Simulation summary

We ran DFT (PBEsol) on the (100) surface of InPt2Sr2 (space group C2/c, no. 15) (14.9 Å film) and found that its density of states within about 0.2 eV of the Fermi energy is 0.498 states/eV per atom.
When the (010) surface of CrTiV4 (space group C2/m, no. 12) (4.1 Å film) is calculated with DFT (PBEsol), the density of states within about 0.2 eV of the Fermi energy is 1.613 states/eV per atom.